Pd8CdGa3 (P1)
functional: optPBE-vdW
remark: doubtful: it includes the strain energy of another functional's geometry
enthalpy of formation: -0.48 eV/atom

Y2Au2Sn (P4_2/mnm)
functional: r2SCAN
enthalpy of formation: -0.94 eV/atom

InAuCuBi (P3m1)
functional: LDA
remark: doubtful: it includes the strain energy of another functional's geometry
enthalpy of formation: -0.06 eV/atom

TaSn2 (I4/mcm)
functional: rVV10
remark: doubtful: it includes the strain energy of another functional's geometry
enthalpy of formation: 0.09 eV/atom

Rh2P2SeS (P21)
functional: PET-OMAD-S+D3(BJ) (machine-learned potential)
enthalpy of formation: -0.82 eV/atom

Ba3Y4O9 (R3)
functional: PBEsol
enthalpy of formation: -3.31 eV/atom

Zr2Fe2Cu (C2/c)
functional: OFR2
remark: doubtful: it includes the strain energy of another functional's geometry
enthalpy of formation: -0.05 eV/atom

BaAl2O4 (P6322)
functional: SevenNet-0+D3(BJ) (machine-learned potential)
enthalpy of formation: -3.15 eV/atom
measured: BaAl2O4 (P63): formation enthalpy = -2327.6 kJ/mol, or -3.4462 eV/atom (298 K)

MgBeSe2 (I-42d)
functional: PBEsol
enthalpy of formation: -0.97 eV/atom

Hf2Nb2TaTi3C8 (P1)
functional: r2SCAN
enthalpy of formation: -0.96 eV/atom

Mg3Y3Ir2Au (P-62m)
functional: PET-MAD-S 1.6 (machine-learned potential)
enthalpy of formation: -0.73 eV/atom

Ba2PdSe (R-3m)
functional: mBEEF
remark: doubtful: it includes the strain energy of another functional's geometry
enthalpy of formation: -1.40 eV/atom

AlBi2Se4 (Pbam)
functional: MACE-MPA-0 (machine-learned potential)
enthalpy of formation: -0.48 eV/atom

B4AlSb2PAs2 (Imm2)
functional: r2SCAN
enthalpy of formation: 0.08 eV/atom

ZrTi2C3 (I4/mmm)
functional: PET-MAD-S 1.6 (machine-learned potential)
enthalpy of formation: -0.97 eV/atom

Hg6TeS5 (P1)
functional: r2SCAN
remark: doubtful: it includes the strain energy of another functional's geometry
enthalpy of formation: -0.18 eV/atom

Y2C3N6 (C2/m)
functional: r2SCAN
enthalpy of formation: -0.97 eV/atom

TaTi2SiC4 (P3m1)
functional: AM05
remark: doubtful: it includes the strain energy of another functional's geometry
enthalpy of formation: -0.06 eV/atom

ULa2O6 (P-3m1)
functional: r2SCAN
enthalpy of formation: -3.60 eV/atom

Zn5In2Te6Se2 (Cm)
functional: r2SCAN
enthalpy of formation: -0.58 eV/atom

Fe3Co6NiPd5 (Cm)
functional: PBEsol
enthalpy of formation: 0.11 eV/atom

CoCuSn4 (P4/mmm)
functional: LDA
remark: doubtful: it includes the strain energy of another functional's geometry
enthalpy of formation: -0.08 eV/atom

Ta2NbMo8 (C2/m)
functional: HSE06
remark: doubtful: it includes the strain energy of another functional's geometry
enthalpy of formation: -0.11 eV/atom

TiCu3O4 (Cm)
functional: MACE-MPA-0 (machine-learned potential)
enthalpy of formation: -1.50 eV/atom

MgPb7SeS7 (Cm)
functional: PBEsol
enthalpy of formation: -0.64 eV/atom

BaAu2SiSe4 (I222)
functional: PBEsol
enthalpy of formation: -0.72 eV/atom

Zr2Ru3NiSiGe2 (Pm)
functional: r2SCAN
enthalpy of formation: -0.59 eV/atom

InGa5TeS5 (Cm)
functional: MACE-MPA-0 (machine-learned potential)
remark: doubtful: it includes the strain energy of another functional's geometry
enthalpy of formation: -0.56 eV/atom

orthorhombic In2W3O12
functional: PBEsol
enthalpy of formation: -2.01 eV/atom

ordered PtSe0.75S0.25 (P-1)
functional: PET-OMat-S (machine-learned potential)
enthalpy of formation: -0.32 eV/atom

ZrNbAlC (P-6m2)
functional: LDA
remark: doubtful: it includes the strain energy of another functional's geometry
enthalpy of formation: -0.66 eV/atom

FrK2Au3Bi2 (R-3m)
functional: TPSS
remark: doubtful: it includes the strain energy of another functional's geometry
enthalpy of formation: -0.31 eV/atom